First-principles data

A two-dimensional (2D) nanosheet of BiSb₃S₆ was studied in DFT (LDA), where its ionization energy equals 6.0 eV.

Within rSCAN, a two-dimensional (2D) nanosheet of GeInSbSe₄ (remark: doubtful) is found to have an ionization energy of 5.6 eV.

A two-dimensional (2D) nanosheet of ZrSe₂ (zirconium diselenide) was studied in DFT-PBEsol, where its ionization energy equals 5.5 eV.

A two-dimensional (2D) nanosheet of ordered W₀.₅Mo₀.₅Se₂ (+1% equibiaxial in-plane strain) was studied in PBE+SOC, where its ionization energy equals 5.1 eV.

Within DFT-PBE, a two-dimensional (2D) nanosheet of PtSnSe₄ (-1.5% equibiaxial in-plane strain) is found to have an ionization energy of 5.4 eV.

A sheet of PbFI (-0.75% biaxial strain in its plane) was studied in DFT-PBEsol, where its ionization energy equals 6.5 eV.

Within DFT-PBE, a two-dimensional (2D) nanosheet of PtSnS₃Se (uniaxial strain of +6% parallel to the shortest primitive vector) (remark: doubtful) is found to have an ionization energy of 6.2 eV.

A two-dimensional (2D) nanosheet of SnZrHfSe₆ (+4.5% equibiaxial in-plane strain) was studied in DFT (LDA), where its ionization energy equals 6.3 eV.

Within DFT-PBEsol, a two-dimensional (2D) nanosheet of GeSb₂Te₄ (GST124) is found to have an ionization energy of 4.8 eV.

Within DFT-HSE06, a sheet of PbSe is found to have an ionization energy of 4.6 eV.

A two-dimensional (2D) nanosheet of Sc₂SeTe₂ (uniaxially strained in-plane by -2.4%, normal to a shortest lattice vector) was studied in DFT-PBE (remark: doubtful), where its ionization energy equals 5.2 eV.

A two-dimensional (2D) nanosheet of PtS₂ (platinum disulfide) was studied in HSE06@PBE, where its ionization energy equals 7.0 eV.

A two-dimensional (2D) nanosheet of Bi₃Sb₃Se₂STe₆ (uniaxially strained in-plane by +4.5%, normal to a shortest lattice vector) was studied in DFT-PBE (remark: doubtful), where its ionization energy equals 5.9 eV.

A sheet of TiSSe (on the lattice of HfSSe) was studied in rSCAN (remark: doubtful), where its ionization energy equals 6.1 eV.

A two-dimensional (2D) nanosheet of ordered WS₀.₅Se₁.₅ (uniaxially strained in-plane by +2%, normal to a shortest lattice vector) was studied in PW91 (remark: doubtful), where its ionization energy equals 5.2 eV.

A two-dimensional (2D) nanosheet of WS₂ (tungsten disulfide) (+1.5% equibiaxial in-plane strain) was studied in DFT-HSE06, where its ionization energy equals 6.1 eV.

A two-dimensional (2D) nanosheet of MoS₂ (molybdenum disulphide) was studied in PBE0@PBE, where its ionization energy equals 6.4 eV.

Within DFT-HSE06, a two-dimensional (2D) nanosheet of CdBr₂ (cadmium bromide) is found to have an ionization energy of 8.0 eV.

A sheet of PbBr2 (+1.2% biaxial strain in its plane) was studied in DFT-PBEsol, where its ionization energy equals 6.9 eV.

Within DFT-PBEsol, a two-dimensional (2D) nanosheet of HfS₂ (hafnium disulfide) is found to have an ionization energy of 6.3 eV.

Within DFT-PBE, a sheet of MoSTe (+2% biaxial strain in its plane) (remark: doubtful) is found to have an ionization energy of 4.3 eV.

A two-dimensional (2D) nanosheet of Sb₂OS₂ (antimony oxysulfide) was studied in DFT-PBEsol, where its ionization energy equals 5.3 eV.

Within optB88-vdW, a two-dimensional (2D) nanosheet of ordered Zr₀.₅Ti₀.₅SnS₄ is found to have an ionization energy of 6.9 eV.

A two-dimensional (2D) nanosheet of BiSnSbTe₄ was studied in DFT-HSE06 (remark: doubtful), where its ionization energy equals 5.1 eV.

Within PW91, a sheet of ZrSnS4 is found to have an ionization energy of 6.7 eV.

A two-dimensional (2D) nanosheet of ordered W₀.₅Mo₀.₅Te₂ was studied in DFT (LDA), where its ionization energy equals 5.1 eV.

A sheet of Hf2Ti2S4TeSe3 (+1.5% uniaxial strain along a shortest lattice vector) was studied in DFT-r2SCAN (remark: doubtful), where its ionization energy equals 5.7 eV.

Within HSE06@PBE, a two-dimensional (2D) nanosheet of Sn₃CdO₄ (uniaxially strained in-plane by +1%, normal to a shortest lattice vector) (remark: doubtful) is found to have an ionization energy of 5.1 eV.

Within HSE03, a two-dimensional (2D) nanosheet of HfSnS₂Se₂ is found to have an ionization energy of 6.4 eV.

A two-dimensional (2D) nanosheet of GeBi₂Se₂Te₂ was studied in DFT (LDA) (remark: doubtful), where its ionization energy equals 5.4 eV.

Within DFT-PBEsol, a two-dimensional (2D) nanosheet of ordered CdS₀.₅Se₀.₅ (remark: doubtful) is found to have an ionization energy of 4.8 eV.

A sheet of SnO was studied in DFT-PBEsol, where its ionization energy equals 5.5 eV.